Computed values

Within r²SCAN, gamma-lithium beryllium silicate is found to have a K0 of 115 GPa.
Within r²SCAN, Si3As4 [P-43m] is found to have a G of 46 GPa and a Young's modulus of 113 GPa.